Simulation summary

crystal, symmetry, case, theory, remark, result
YAG (YAG), -, "W atom occupying an Al lattice site, lattice site of multiplicity 16 and Wyckoff letter a, bonded to 6 O, bond lengths averaging 1.92 Å", DD-RSH-CAM, -, "minimum W–O interatomic distance in charge state 0 2.09 Å; W displacement from the ideal lattice site, charge state 0 0.00 Å; minimum W–O interatomic distance in charge state -1 2.09 Å; W displacement from the ideal lattice site, charge state -1 0.12 Å; minimum W–O interatomic distance in charge state -2 2.09 Å; W displacement from the ideal lattice site, charge state -2 0.30 Å"
HZO, No. 2, "W atom occupying a Zr lattice site, ordered phase of the alloy", r²SCAN, -, "minimum W–O interatomic distance in charge state +2 1.87 Å; W displacement from the ideal lattice site, charge state +2 0.03 Å; minimum W–O interatomic distance in charge state -1 2.04 Å; W displacement from the ideal lattice site, charge state -1 0.10 Å"
monoclinic HfO2, P21/c, W on Hf's site, r²SCAN, this charge state isn't settled, "minimum W–O interatomic distance in charge state -2 2.04 Å; W displacement from the ideal lattice site, charge state -2 0.46 Å"
indium gallium zinc oxide, No. 160, W interstitial, r²SCAN, the guest may have taken a host atom's site; this charge state isn't settled, minimum W–O interatomic distance in charge state +6 1.81 Å; minimum W–O interatomic distance in charge state +5 1.82 Å; minimum W–O interatomic distance in charge state +4 1.85 Å
PZT 50/50, No. 160, W atom occupying a Ti lattice site, HSE, this charge state isn't settled, "minimum W–O interatomic distance in charge state +2 1.84 Å; W displacement from the ideal lattice site, charge state +2 0.07 Å; minimum W–O interatomic distance in charge state -4 1.96 Å; W displacement from the ideal lattice site, charge state -4 0.11 Å"
hexagonal La2O3, P-3m1, interstitial W, r²SCAN, -, minimum W–O interatomic distance in charge state +6 1.93 Å; minimum W–O interatomic distance in charge state +4 2.09 Å; minimum W–O interatomic distance in charge state +2 2.20 Å; minimum W–O interatomic distance in charge state +1 2.24 Å; minimum W–O interatomic distance in charge state 0 2.25 Å
beta-gallium oxide, No. 12, "W atom occupying a Ga lattice site, 4i Wyckoff site, 6 O neighbours, mean distance 2.00 Å", DD-RSH-CAM, -, "minimum W–O interatomic distance in charge state 0 2.07 Å; W displacement from the ideal lattice site, charge state 0 0.04 Å"
tetragonal zirconia, -, W interstitial, DD-RSH-CAM, this charge state isn't settled, minimum W–O interatomic distance in charge state +6 1.84 Å; minimum W–O interatomic distance in charge state +5 1.94 Å; minimum W–O interatomic distance in charge state +4 2.09 Å; minimum W–O interatomic distance in charge state +2 2.10 Å
C-type yttrium oxide, -, W interstitial, DD-RSH-CAM, -, minimum W–O interatomic distance in charge state +6 1.89 Å; minimum W–O interatomic distance in charge state +5 1.88 Å; minimum W–O interatomic distance in charge state +4 2.00 Å; minimum W–O interatomic distance in charge state +3 2.11 Å; minimum W–O interatomic distance in charge state +2 2.15 Å; minimum W–O interatomic distance in charge state +1 2.23 Å
ferroelectric lithium niobate, No. 161, W atom occupying a Li lattice site, DD-RSH-CAM, -, "minimum W–O interatomic distance in charge state +5 1.82 Å; W displacement from the ideal lattice site, charge state +5 0.12 Å; minimum W–O interatomic distance in charge state +4 1.82 Å; W displacement from the ideal lattice site, charge state +4 0.14 Å; minimum W–O interatomic distance in charge state +3 1.95 Å; W displacement from the ideal lattice site, charge state +3 0.16 Å"
anatase (titanium dioxide), -, W interstitial, r²SCAN, -, minimum W–O interatomic distance in charge state +6 1.78 Å; minimum W–O interatomic distance in charge state +5 1.91 Å; minimum W–O interatomic distance in charge state +4 1.92 Å; minimum W–O interatomic distance in charge state +2 1.94 Å
LiNbO3-type lithium tantalate, -, W atom occupying a Li lattice site, r²SCAN, -, "minimum W–O interatomic distance in charge state +5 1.85 Å; W displacement from the ideal lattice site, charge state +5 0.14 Å; minimum W–O interatomic distance in charge state +4 1.85 Å; W displacement from the ideal lattice site, charge state +4 0.16 Å; minimum W–O interatomic distance in charge state +3 1.96 Å; W displacement from the ideal lattice site, charge state +3 0.19 Å"